At the r2SCAN+rVV10 level, Sr2Zn3Si in Fmmm shows a mean atomic volume of 24 Å^3/atom.